Calculated properties

crystal & space group & method & calculated smallest valence-to-conduction band separation at the same k-point [eV] \\
\hline
MgIn₁₄RuO₂₄ & C2, No. 5 & hybrid DFT (HSE06) & 1.83 \\